Q: What does DFT-PBEsol give for rhombohedral MnH12TeO9 [No. 146] (pressurized to 3 GPa)?
A: The effective mass of electrons is 1.54 m₀.

Task: estimate the DFT-r2SCAN result for orthorhombic Ta5Nb4 [No. 69].
Answer: DOS near E_F (about ±0.2 eV) 1.265 states/eV per atom

Q: What does DFT-HSE06 give for CsCl-type RhIn [Pm-3m]?
A: The calculated energy band gap is 0.00 eV.

Task: estimate the DFT-PBEsol result for trigonal CsMgIrCl6 [No. 149] (remark: doubtful).
Answer: effective mass of electrons 4.07 m₀

Q: What does DFT-r2SCAN give for orthorhombic InBPAs [No. 31]?
A: The hole eff. mass (directional harmonic avg.) is 0.203 m₀.

Q: What does DFT-r2SCAN give for trigonal Cr4ZrSe8 [No. 164] (spin-restricted) (remark: doubtful: it includes the strain energy of another functional's geometry)?
A: The energy relative to the FM-initialized state is 1621 meV per Cr atom.

Task: estimate the SevenNet-l3i5 (machine-learned potential) result for Pd3Cu3Au2 [Cmmm] (+1% biaxial strain in the (001) plane).
Answer: E_strained − E_unstrained 1.104 meV/atom and mean in-plane stress σ_∥ (positive = tensile) 1.155 GPa

Task: estimate the PET-OMat-S (machine-learned potential) result for AgZr3C2 [P63/mmc].
Answer: formation energy -0.67 eV/atom